{"formula": "Ca2Pt2Ga", "sg": "C2/c", "case": "(11-1) surface", "xc": "LDA", "surface energy [J/m²]": 1.11}
{"formula": "LiVP2Se6", "sg": "C2", "xc": "r2SCAN", "remark": "the magnetic order is undecided", "magnetic moment [μB per atom]": 0.20}
{"formula": "Ti3SbN", "sg": "Pm-3m", "xc": "r2SCAN", "magnetic moment [μB per atom]": 0.59}
{"formula": "Ba2O(SeO4)", "sg": "P2_1/c", "xc": "r2SCAN+rVV10", "calculated band gap [eV]": 2.25}